{"formula": "clean W(110)", "case": "reaction [C4H9S]* + MoF6 → F* + [C4H9S]MoF5* at a full inhibitor layer of butanethiol (bound by BuSH → C4H9S* + ½ H2; 6.1 per nm²), 1.48 nm² cell", "xc": "rev-vdW-DF2//r2SCAN+rVV10", "remark": "not checked against measurements; the top may be a constrained point on the way into the layer", "E_TS relative to the separated reactants [eV]": 1.27}
{"formula": "a-HfO2 slab with 6.7 surface OH per nm²", "case": "reaction MoOCl4 → MoOCl4* (in which the surface's O-H bond parts), 1.19 nm² cell", "xc": "optB88-vdW//r2SCAN+rVV10", "remark": "r2SCAN+rVV10 missed its lab check on barriers; a structure isn't fully relaxed; its electronic state is in doubt; one patch of a glass that a learned potential made; other bonds change too", "E_TS relative to the separated reactants [eV]": -0.29}
{"formula": "bare Cu(111)", "case": "reaction Ru(EtCp)(NC4H4) → Ru(EtCp)* + NC4H4* (Ru(EtCp)(NC4H4) = (ethylcyclopentadienyl)(pyrrolyl)ruthenium) at a full inhibitor layer of aniline (bound by aniline → C6H6N* + ½ H2; 5.4 per nm²), less one molecule per cell,, 1.48 nm² cell", "xc": "rev-vdW-DF2//r2SCAN+rVV10", "remark": "not checked against measurements; a higher saddle may lie on the way; a surface atom is drawn up, over an unknown barrier; from a constrained structure, not a true saddle", "E_TS relative to the separated reactants [eV]": 2.41, "activation energy from the adsorbed state [eV]": 2.95, "increase in TS energy caused by the inhibitor, relative to the uninhibited surface, each at its best site [eV]": 2.36}
{"formula": "clean TiN(100)", "case": "reaction AlH3(NMe3) → AlH3* + NMe3* (AlH3(NMe3) = trihydrido(trimethylamine)aluminium) at a full inhibitor layer of butanethiol (bound by BuSH → C4H9S* + ½ H2; 5.6 per nm²), 1.78 nm² cell", "xc": "r2SCAN+rVV10", "remark": "not checked against measurements; from a constrained structure, not a true saddle; the inhibitors move aside, over an unknown barrier; the reference layer relaxed to a lower form", "E_TS relative to the separated reactants [eV]": 4.24, "activation energy from the adsorbed state [eV]": 4.51, "increase in TS energy caused by the inhibitor, relative to the uninhibited surface, each at its best site [eV]": 5.73}